| formula | space group | system | theory | net moment [μB per atom] |
|---|---|---|---|---|
| Rb3MgNi2F9 | P63/mmc | - | r²SCAN | 0.3 |
| FeNiPt | No. 156 | under biaxial strain of -0.5% in the (0001) plane | r²SCAN | 1.4 |
| FePdCo2 | I4/mmm | - | LDA | 1.6 |
| ilmenite-type MnO3Sn | - | under biaxial strain of +1.5% in the (0001) plane | LDA+U | 0.0 |
| Fe6GeO8 | No. 9 | - | r²SCAN | 0.0 |
| orthorhombic NiO3Y perovskite | - | - | r²SCAN | 0.2 |
| Ge2Mn2O5 | No. 164 | - | PBE+U | 0.7 |
| Fe2Mn | No. 164 | - | LDA | 1.6 |
| Co3Rh | No. 65 | (010) in-plane biaxial strain of +1.6%, no out-of-plane cell relaxation | PBEsol | 1.5 |
| Fe3GaO6 | No. 146 | under biaxial strain of +0.5% in the (0001) plane | PBE | 0.5 |
| Fe6Ge6Nb | No. 191 | - | PBEsol | 0.6 |
| Ca2TiFeO6 | P4/mmm | - | PBE | 0.3 |
| AsMnPV | No. 156 | - | WC | 0.4 |
| Fe3Ni4Pt | No. 166 | (0001) in-plane biaxial strain of +2.25%, no out-of-plane cell relaxation | PBEsol | 1.4 |
| S2Se2SnV | No. 156 | -4.5% [1-100] uniaxial strain | r²SCAN+rVV10 | 0.2 |
| Cl3CoCs | No. 194 | in the ferromagnetic phase | PBE | 0.6 |